Simulation summary

aqueous conversion of [La(C4H4O6)(H2O)7]⁺ (capped square antiprismatic, singlet, ligand bound by 2 carboxyl O, protonated at alcohol O ×2) to [La(C4H4O6)(H2O)6]⁺ (square antiprismatic, singlet, ligand bound by 2 carboxyl O, protonated at alcohol O ×2), balanced by liquid water; ligand, in any protonation state: L-tartrate
functional: ωB97M-V/SMD//B3LYP-D4 with 12 explicit outer waters and a learned potential's vibrations
remark: not checked against measurements; unsure by about 10 kJ/mol
standard Gibbs energy change at 25 °C: 10.0 kJ/mol

aqueous conversion of [In(NO3)(OH)(H2O)4]⁺ (octahedral, singlet, ligand bound by 1 O) to [In(NO3)(OH)(H2O)3]⁺ (octahedral, singlet, ligand bound by 2 O), balanced by liquid water; ligand, in any protonation state: nitrate
functional: LC-ωPBE-D3(BJ)/SMD//B3LYP-D4 with no outer waters
remark: not checked against measurements
standard Gibbs energy change at 25 °C: 4.1 kJ/mol

aqueous conversion of [Pb(C3H2O4)(H2O)3] (distorted seesaw, singlet, ligand bound by 1 carboxyl O) to [Pb(C3H2O4)(H2O)2] (seesaw, singlet, ligand bound by 2 carboxyl O), balanced by liquid water; ligand, in any protonation state: malonate
functional: ωB97M-V/SMD//B3LYP-D4 with no outer waters
remark: not checked against measurements
standard Gibbs energy change at 25 °C: -11.4 kJ/mol

aqueous conversion of [Cd(C3H4N2)(H2O)5]²⁺ (octahedral, singlet, ligand bound by 1 ring N, protonated at ring N) to [Cd(C3H4N2)(H2O)6]²⁺ (pentagonal bipyramidal, singlet, ligand bound by 1 ring N, protonated at ring N), balanced by liquid water; ligand, in any protonation state: pyrazole
functional: ωB97M-V/SMD//B3LYP-D4 with no outer waters
remark: not checked against measurements
standard Gibbs energy change at 25 °C: 7.2 kJ/mol